## amorphous Al₀.₅₄Zr₀.₂₄Sc₀.₂₂O₁.₁₂N₀.₃₃
r²SCAN+rVV10 results
remark: a learned potential made the glass
ρ: 4.000 g/cm³
elastic modulus (E): 152.387 GPa
average coordination number of the cations: 5.132
mean bond length ⟨d⟩: 1.996 angstrom
energy of formation ΔEf: -2.961 eV/atom

## amorphous HfO₂-SiO₂ (31 mol% SiO₂, balance HfO₂)
r²SCAN+rVV10 results
remark: a learned potential made the glass
ρ: 7.11 g/cm³

## Fe₅₆B₂₄Y₂₀ glass
r2SCAN meta-GGA results
remark: a learned potential made the glass
ρ: 6.07 g/cm³

## amorphous Ga₂O₃-doped Ta₂O₅ (6 mol% Ga₂O₃)
r²SCAN+rVV10 results
remark: a learned potential made the glass
ρ: 7.124 g/cm³
elastic modulus (E): 86.644 GPa
average coordination number of the cations: 5.444
mean bond length ⟨d⟩: 1.942 angstrom
energy of formation ΔEf: -2.968 eV/atom

## amorphous In₂O₃-HfO₂ (37.4 mol% HfO₂, balance In₂O₃)
r²SCAN+rVV10 results
remark: a learned potential made the glass
ρ: 7.490 g/cm³
elastic modulus (E): 121.079 GPa
average coordination number of the cations: 5.825
mean bond length ⟨d⟩: 2.147 angstrom
energy of formation ΔEf: -2.276 eV/atom

## amorphous Hf87Lu13 oxynitride with 31% N
r²SCAN+rVV10 results
remark: a learned potential made the glass
ρ: 9.84 g/cm³

## amorphous Te₆₃Ge₃₀Ga₇
r²SCAN+rVV10 results
remark: a learned potential made the glass
ρ: 5.405 g/cm³
elastic modulus (E): 24.026 GPa
mean number of nearest neighbours: 2.830
mean bond length ⟨d⟩: 2.676 angstrom
energy of formation ΔEf: -0.009 eV/atom

## amorphous Al₂O₃/TiO₂-doped SiO₂ (15.6 mol% Al₂O₃ and 9.2 mol% TiO₂)
a learned potential results
ρ: 2.351 g/cm³
number of atoms per unit volume: 68.501 atoms/nm³
average coordination number of the cations: 4.088